Calculated properties

At the r2SCAN+rVV10 level, triclinic SnH6C2OSF2 (space group P-1, No. 2) shows an elastic tensor component C45 of 0.2 GPa, an elastic tensor component C46 of 1.4 GPa and an elastic tensor component C56 of -1.5 GPa. At the r2SCAN level, monoclinic Au2Ga8Rh (space group C2/m, No. 12) shows a real part of the dielectric constant at a wavelength of 633 nm of -19 and an imaginary part of the relative permittivity at 633 nm of 27. According to r2SCAN, trigonal BaCaSi2Zn2 (space group P-3m1, No. 164) has a ρλ figure of merit along the worst transport axis of 165 ×10⁻¹⁶ Ω m². According to r2SCAN, Nb14RhZn (space group Cmmm) has an EFG Vzz (Rh) of 3.51 ×10²¹ V/m², a Rh-site field-gradient asymmetry parameter of 0.93, an EFG Vzz (Zn) of 4.37 ×10²¹ V/m², a Zn-site field-gradient asymmetry parameter of 0.37, a magnitude of the Zn quadrupole coupling constant of 12.9 MHz and a highest NQR transition frequency for Zn of 3.77 MHz. According to r2SCAN+U, monoclinic CaMn2O4Sb (space group C2/c, No. 15) has an elastic tensor component C44 of 16.0 GPa, an elastic tensor component C55 of 57.6 GPa, an elastic tensor component C66 of 70.3 GPa, an elastic tensor component C15 of 13.0 GPa, an elastic tensor component C25 of 7.5 GPa and an elastic tensor component C35 of -3.9 GPa. According to r2SCAN, hexagonal AsPt4Sb3 (space group P-6m2, No. 187) has a density of states at the Fermi energy including spin-orbit interaction of 0.49 per eV per atom. According to r2SCAN, trigonal BaIInO6 (space group P312, No. 149) has a minimum iodine–oxygen bond distance d_min of 1.89 Å, a minimum indium–oxygen bond distance d_min of 2.17 Å and a minimum barium–oxygen bond distance d_min of 2.70 Å. At the r2SCAN+rVV10 level, HgInAlTe4 (space group I-4) shows a minimum aluminum–tellurium bond distance d_min of 2.63 Å, a minimum indium–tellurium bond distance d_min of 2.81 Å and a minimum mercury–tellurium bond distance d_min of 2.84 Å. According to r2SCAN, monoclinic CoSb2 (space group P21/c) has a shear modulus G of 72.4 GPa, an elastic modulus (E) of 177 GPa, a Poisson's ratio (μ) of 0.22, a ρ of 8.34 g cm⁻³, a bulk modulus of elasticity of 106 GPa and a universal anisotropy index (5G_V/GR + KV/KR − 6) of 0.85. Measurements on it find a density of 8.34 g/cm³ (300 K). At the r2SCAN+U level, monoclinic Cl5KLiPu (space group C2/c, No. 15) shows a saturation magnetisation μ_0M_s of 0.24 T. At the r2SCAN+rVV10 level, monoclinic Li3Np2PaTe6 (space group C2/m, No. 12) shows a ρλ figure of merit along the worst transport axis of 114 ×10⁻¹⁶ Ω m² and a charge-current spin polarization Pj of 99 %. According to r2SCAN, hexagonal BCeCo4 (space group P6/mmm, No. 191) has a minimum cobalt–boron bond distance d_min of 2.03 Å, a NN Co–Co separation of 2.43 Å and a minimum cerium–cobalt bond distance d_min of 2.89 Å. At the r2SCAN level, Mg3Pd2AuGa3 (space group P-62m) shows a λ at the reflectance dip of 430 nm and a minimum reflectance of the dip of 48 %. At the r2SCAN+rVV10 level, Ba2NpS6 (space group P42/nmc) shows a NN S–S separation of 2.07 Å, a minimum neptunium–sulfur bond distance d_min of 2.74 Å and a minimum barium–sulfur bond distance d_min of 3.23 Å. According to r2SCAN, tetragonal CaF5Rb4 (space group I4/m, No. 87) has a minimum calcium–fluorine bond distance d_min of 2.21 Å and a minimum rubidium–fluorine bond distance d_min of 2.82 Å. According to r2SCAN, Fe3Pt2 (space group I4/mmm) has a calculated electronic band gap of 0.00 eV. At the r2SCAN level, hexagonal In4Mg6Sr (space group P-6m2, No. 187) shows a plasma frequency of 4.01 eV, a Fermi-surface rms average of vF of 7.14 ×10⁵ m/s, a ρλ of 22.8 ×10⁻¹⁶ Ω m², a lowest plasma frequency ωp of 3.82 eV, a max. plasma freq. of 4.37 eV and a product of bulk resistivity and mean free path (ρ0λ) along the optimal axis of 19.1 ×10⁻¹⁶ Ω m². At the r2SCAN+rVV10 level, monoclinic BiI3Sb2Sr6 (space group C2/m, No. 12) shows an energy above the convex hull of 11 meV atom⁻¹, a cohesive energy (E_coh) of 3.55 eV/atom, a ρ of 4.75 g cm⁻³ and a formation energy with SOC of -1.530 eV/atom. According to r2SCAN, monoclinic LiNbO8P2 (space group C2/m, No. 12) has a minimum phosphorus–oxygen bond distance d_min of 1.48 Å, a minimum lithium–oxygen bond distance d_min of 1.78 Å and a minimum niobium–oxygen bond distance d_min of 1.94 Å. At the r2SCAN level, Fe2TiGe (space group P4/mmm) shows an average atomic basin volume of iron from Bader analysis of 13.3 Å³, an average atomic basin volume of titanium from Bader analysis of 9.8 Å³ and an average atomic basin volume of germanium from Bader analysis of 17.7 Å³. At the r2SCAN level, monoclinic Ac2NaO6Pt (space group P21/c, No. 14) shows a modulus of the Pt atomic spin moment with SO coupling of 0.23 μB and a net spin moment with SOC of 0.70 μB per formula unit. At the r2SCAN level, orthorhombic EuBr2·H2O (space group Pnma, No. 62) shows a net magnetization of 1.17 μB per atom. According to r2SCAN, CuV2Se4 (space group Pm) has an elastic tensor component C46 of 0.4 GPa. According to r2SCAN, Hf2Fe3Ir (space group R-3m) has a modulus of the Hf atomic spin moment with SO coupling of 0.39 μB, a modulus of the Fe atomic spin moment with SO coupling of 2.66 μB, a modulus of the Ir atomic spin moment with SO coupling of 0.40 μB and a net spin moment with SOC of 6.74 μB per formula unit. According to r2SCAN+rVV10, SrYCuTe3 (space group P21/m) has a ∂Eg/∂p of -28.1 meV/GPa, a calculated V(dE_g/dV) of 1.15 eV, a calculated derivative of the smallest direct gap with respect to ln V of 1.15 eV and a bulk modulus of elasticity of 40.9 GPa. According to r2SCAN, Sc2TeSe (space group P-6m2) (remark: metallic, and in good metals electrons carry most of the heat) has an electronic contribution to the thermal conductivity at room temperature (Wiedemann–Franz law) of 14 W/mK, a Pugh's ductility index (B/G) of 1.67, a longitudinal wave velocity of 5.03 km/s, a transverse acoustic velocity of 2.90 km/s, a Debye sound velocity vD of 3.22 km/s, a Debye temperature θD of 337 K and a lower limit of lattice thermal conductivity of 0.74 W/mK. At the r2SCAN+U+rVV10 level, hexagonal MnO2 (space group P63mc, No. 186) shows an effective mass of electrons of 0.95 m0. According to r2SCAN, CaPdVO5 (space group P-1) has an energy above the convex hull of 82 meV atom⁻¹, a cohesive energy (E_coh) of 5.28 eV/atom and a ρ of 4.53 g cm⁻³. At the r2SCAN level, orthorhombic IrZnZr (space group Cmcm, No. 63) shows a real part of the dielectric constant at a wavelength of 633 nm of 4.1 and an imaginary part of the relative permittivity at 633 nm of 15. According to r2SCAN+rVV10 shifted to the HSE06 gap, AgScP2S6 (space group P-31c) has a n⊥c (λ = 589 nm) of 2.76 and a refractive index along the c axis at 589 nm of 2.43. According to r2SCAN+rVV10 shifted to the HSE06 gap, triclinic C9H11NOS (space group P-1, No. 2) has a lowest photon energy with direct absorption coefficient α_dir ≥ 1 μm⁻¹ of 4.38 eV, a calculated absorption threshold measured from the band-gap energy of 0.09 eV, a lowest photon energy with direct absorption coefficient α_dir ≥ 10 μm⁻¹ of 4.53 eV, a direct-transition absorption coefficient α(589 nm) of 0.00 per μm and an ideal solar cell efficiency η (thickness L = 0.5 μm, direct absorption) of 0.0 %. According to r2SCAN+U, Y2NiF8 (space group C2/m) has a largest local spin moment inside an integration sphere of 1.74 μB.